Computed values

We ran r2SCAN+rVV10//rev-vdW-DF2 on the elementary step SiH$_{3}$* + * → SiH$_{2}$* + H* on Mo(321) (remark: not checked against measurements) and found that its ΔE of reaction with adsorbates at infinite separation is -0.52 eV.
We ran rev-vdW-DF2//r2SCAN+rVV10 on the reaction Si-H* + BuSH → Si-SBu* + H2 (BuSH = butanethiol) on β-Si$_{3}$N$_{4}$(0001) slab with coverages of 6.0 nm⁻² for Si-H and 6.0 nm⁻² for NH (1.50 nm² of surface per supercell) (remark: not checked against measurements) and found that its reaction energy to the adsorbed products, relative to the separated reactants is -0.74 eV, its reaction energy from the separated reactants to the separated products is -0.67 eV and its ΔE$_{des}$ (gaseous product) is 0.07 eV.
We ran optB88-vdW//r2SCAN+rVV10 on the reaction Ru(tmm)(CO)3 → Ru(tmm)(CO)2* + CO* (Ru(tmm)(CO)3 = tricarbonyl(trimethylenemethane)ruthenium) at a full inhibitor layer of aniline (bound by aniline → C6H6N* + H*; 4.5 per nm²), less one molecule per cell, on clean C54-TiSi$_{2}$(001) (1.57 nm² of surface per supercell) (remark: not checked against measurements; a spectator ligand has slipped on or left its metal; other bonds change too; the inhibitors move aside, over an unknown barrier; the slab has a lower form) and found that its reaction energy to the adsorbed products, relative to the separated reactants is 0.47 eV.
When the reaction Al(CH3)3Cl* → Al(CH3)3* + Cl* on Al/Co-terminated CoAl(110) is calculated with RPBE//rev-vdW-DF2 (remark: this method puts whole depositions too far uphill), the ΔE of reaction with adsorbates at infinite separation is -0.31 eV.
We ran r2SCAN+rVV10//rev-vdW-DF2 on the reaction Mo(N(CH3)2)(NH3)* → Mo(N(CH3)2)* + NH3* on Mo/N-terminated β-Mo2N(001) (remark: this method puts whole depositions too far uphill; the program warned about an electronic state) and found that its ΔE of reaction with adsorbates at infinite separation is 0.10 eV.
When the RhCl₃* + AlH₂* → AlH₂Cl* + RhCl₂* step on the (110) surface of RhAl with mixed Al/Rh termination is calculated with optB88-vdW//rev-vdW-DF2 (remark: this method puts whole depositions too far uphill), the ΔE of reaction with adsorbates at infinite separation is -1.45 eV.
When the reaction BCl3 → BCl2* + Cl* on amorphous HfO$_{2}$ with 6.7×10¹⁴ OH/cm² (1.19 nm² of surface per supercell) is calculated with rev-vdW-DF2//r2SCAN+rVV10 (remark: not checked against measurements; one patch of a glass that a learned potential made; other bonds change too), the reaction energy to the adsorbed products, relative to the separated reactants is -1.89 eV.
When surface decomposition of CNH* to CN* + H* on the Si termination of NiSi$_{2}$(111) is calculated with r2SCAN+rVV10//rev-vdW-DF2 (remark: not checked against measurements), the ΔE of reaction with adsorbates at infinite separation is -0.52 eV.